Task: estimate the DFT-HSE06 result for K2C2O4 (Pbam).
Answer: calculated direct band gap 4.38 eV

Q: What does HSEsol give for B3 MgTe?
A: The calculated direct band gap is 3.25 eV and the theoretical density is 3.80 g/cm³.
As measured, MgTe (F-43m) has a band gap of 3.4 eV (zincblende, direct, low temperature). As measured, MgTe (wurtzite, P63mc) has a density of 3.85 g/cm³.

Task: estimate the DFT-HSE06 result for Hf₂ZrSe₆ (P3̄m1, no. 164).
Answer: calculated direct band gap 1.85 eV and calculated Eg (with SOC) 0.88 eV

Task: estimate the HSEsol result for ZrTe₃O₈ (Ia3̄, no. 206).
Answer: calculated direct band gap 5.14 eV, theoretical density 5.61 g/cm³ and formation energy with respect to competing phases -14 meV/atom